[LDA] TiWRu3Co3 [P-4m2, no. 115]: density of states N(E) averaged over approximately EF ± 0.4 eV = 1.133 states/eV per atom
[r2SCAN] L12 CrPt3 [Pm-3m, no. 221], Fe atom occupying a Pt lattice site (FePt), 1 out of 24: density of states N(E) averaged over approximately EF ± 0.4 eV = 1.029 states/eV per atom, spin polarisation near the Fermi level = 47.87 %, total spin magnetic moment of the cell = 29.3 μ_B, maximum local spin moment = 3.563 μ_B
[HSE06] La6SiP2S3 [C2/m, no. 12], neutral P antisite on the S site (PS) (site 1 of 2), cell size N_atoms = 36: density of states N(E) averaged over approximately EF ± 0.4 eV = 0.246 states/eV per atom
[SCAN+rVV10] MgPdGa [I4mm, no. 107], neutral Pd antisite on the Ga site (PdGa), cell size N_atoms = 27: density of states N(E) averaged over approximately EF ± 0.4 eV = 0.321 states/eV per atom
[PBEsol] Mg3Pt12Ag [P4/mmm], neutral Pt vacancy (site 3 of 5), 32-atom cell: density of states N(E) averaged over approximately EF ± 0.4 eV = 0.772 states/eV per atom
[vdW-DF-C09] ZrNi2Si2 [I4/mmm, no. 139], Ir atom occupying a Si lattice site (IrSi), 1 out of 10: density of states N(E) averaged over approximately EF ± 0.4 eV = 0.626 states/eV per atom
[HSE06] alpha-TiAu, Re atom occupying a Ti lattice site (ReTi), 1 out of 16: density of states N(E) averaged over approximately EF ± 0.4 eV = 0.384 states/eV per atom
[r2SCAN+SOC] Sc3NiAu2 [P4/mmm, no. 123], Cd atom occupying an Au lattice site (CdAu), 1 out of 8: density of states N(E) averaged over approximately EF ± 0.4 eV = 0.689 states/eV per atom
[PBEsol] NiAs-type IrSn, Mn atom occupying an Ir lattice site (MnIr), 16.7% Mn doping: density of states N(E) averaged over approximately EF ± 0.4 eV = 0.545 states/eV per atom, spin polarisation near the Fermi level = -21.32 %, total spin magnetic moment of the cell = 3.393 μ_B, maximum local spin moment = 3.334 μ_B
[PBEsol] ZrTiNb2Ge2 [Fmm2, no. 42]: density of states N(E) averaged over approximately EF ± 0.4 eV = 0.555 states/eV per atom
[r2SCAN] CaCo2BP [I4mm, no. 107]: density of states N(E) averaged over approximately EF ± 0.4 eV = 0.388 states/eV per atom
[LDA] enargite-type Cu3SbS4, Si atom occupying a Cu lattice site (SiCu) (site 1 of 2), 1 out of 12: density of states N(E) averaged over approximately EF ± 0.4 eV = 0.446 states/eV per atom
[PBEsol] Sc4GeAsTe2 [P2/m, no. 10], neutral Ge monovacancy (VGe), cell size N_atoms = 32: density of states N(E) averaged over approximately EF ± 0.4 eV = 0.422 states/eV per atom
[TM] Pd2BiTe3 [P-3m1, no. 164]: density of states N(E) averaged over approximately EF ± 0.4 eV = 0.499 states/eV per atom
[r2SCAN+SOC] Rh3PtTe8 [C2/m, no. 12], neutral Rh antisite on the Te site (RhTe) (site 1 of 3), cell size N_atoms = 36: density of states N(E) averaged over approximately EF ± 0.4 eV = 0.511 states/eV per atom
[PBEsol] Ca2ZrPd9 [P4/mmm, no. 123], neutral native Pd interstitial (Pd_i), cell size N_atoms = 24: density of states N(E) averaged over approximately EF ± 0.4 eV = 0.637 states/eV per atom